DFT results

At the PET-MAD-S 1.6 (machine-learned potential) level, Mg3ZnO4 [No. 12] shows an atomic volume of 9.4 Å³/atom.
According to GGA-PBEsol, NbAu [No. 129] has an atomic volume of 17.2 Å³/atom.
At the GGA-PBEsol level, CaCu3B [No. 99] shows an atomic volume of 13.6 Å³/atom.
At the DFT-LDA level, Ba4N2FBr [No. 166] shows an atomic volume of 24.2 Å³/atom.